First-principles data

Task: estimate the r2SCAN+rVV10 result for stibnite antimony trisulfide in No. 62 (at 300 K).
Answer: frequency at 50% cumulative lattice thermal conductivity for 100 nm grains 41 cm^-1 and frequency at 90% cumulative lattice thermal conductivity for 100 nm grains 133 cm^-1